Mn2CoNi (P4/mmm, #123) by PET-OMat-S (machine-learned potential) → lowest optical phonon at the zone centre (negative if imaginary) 183.1 cm⁻¹